Simulation summary

With r²SCAN, we obtain for a H interstitial defect adjacent to substitutional P on the Si site in alpha-quartz SiO₂ [P3₂21] (N↑ − N↓ equivalent to 1 μB at q = -1 and 0 μB at q = -2, higher-lying local minimum at q = -2) (remark: one charge is never the lowest (negative U); the pair isn't bound at some charges; such values missed their lab check) a Franck–Condon relaxation energy in charge state -1 after a vertical transition from charge state -2 of 2.36 eV. With HSE, we obtain for a substitutional Ga impurity adjacent to a substitutional Ga impurity in Ge (total magnetic moment 1 μB for q = -1 and 0 μB for q = -2) (remark: the pair isn't bound at some charges; from an extrapolated curve; such values missed their lab check) a Franck–Condon relaxation energy in charge state -1 after a vertical transition from charge state -2 of 0.12 eV and a Huang–Rhys factor on the q = -1 potential energy surface, starting from the q = -2 structure of 8.0.